Computed values

## In2 N1 P1 [Pmc2$_1$], (110) facet, t$_{film}$ = 6.6 Å
r²SCAN+D4 results
ionization potential: 5.5 eV

## Ba1 F2 I2 Sr1 [R$\bar{3}$m], (11$\bar{2}$0) facet, t$_{film}$ = 8.5 Å
DFT-PBE results
ionization potential: 5.6 eV